r²SCAN+D4 predicts that the Ga(Zn) defect in Mg3Cd2ZnS6 (space group P3m1) (1 out of 4) has a substitution energy E_sub of 1.45 eV. r²SCAN predicts that the Ta(Sc) defect in ScAg2Sb (space group P4/mmm) (1 out of 8) (remark: doubtful) has a substitution energy E_sub of 2.79 eV. HSE06 predicts that Se substituting for O in BaCuO2 (space group P4/mmm) (1 in 16) has a substitution energy E_sub of 2.89 eV. PET-OMat-S+D3(BJ) (machine-learned potential) gives the In(Zr) defect in Zr2Sn2PtS10 (space group P-3m1) (1 out of 6) a substitution energy E_sub of 4.15 eV.